DFT results

According to SCAN+rVV10, the (001) Ga$_{2}$Al$_{5}$N$_{7}$ surface (space group C2/m, #12) (12.8 Å film) (remark: doubtful: it includes the strain energy of another functional's geometry) has a surface formation energy of 1.9 J m⁻².
At the HSE06 level, the (110) NiAu$_{2}$Zn surface (space group P4mm, #99) (6.0 Å film) (remark: doubtful: it includes the strain energy of another functional's geometry) shows a surface formation energy of 1.1 J m⁻².
According to HSE06, the (100) Ga$_{5}$N$_{2}$P$_{2}$As surface (space group Imm2, #44) (7.3 Å film) has a surface formation energy of 0.8 J m⁻².
At the WC level, the (001) surface of rutile-type PdF2 (space group P42/mnm) (8.7 Å film) (remark: doubtful: it includes the strain energy of another functional's geometry) shows a surface formation energy of 0.6 J m⁻².
According to PBEsol, the (11-20) AgTlO$_{2}$ surface (space group R-3m, #166) (8.6 Å film) has a surface formation energy of 0.6 J m⁻².
According to mBEEF, the (101) BaMg$_{2}$Bi$_{2}$ surface (space group I4/mmm, #139) (8.8 Å film) (remark: doubtful: it includes the strain energy of another functional's geometry) has a surface formation energy of 0.5 J m⁻².
At the WC level, the (10-11) ZrCo$_{6}$Si$_{6}$ surface (space group P6/mmm, #191) (11.0 Å film) (remark: doubtful: it includes the strain energy of another functional's geometry) shows a surface formation energy of 2.4 J m⁻².
According to optPBE-vdW, the (11-20) Ba$_{2}$PtPdGa$_{6}$ surface (space group R-3m, #166) (13.1 Å film) (remark: doubtful: it includes the strain energy of another functional's geometry) has a surface formation energy of 0.8 J m⁻².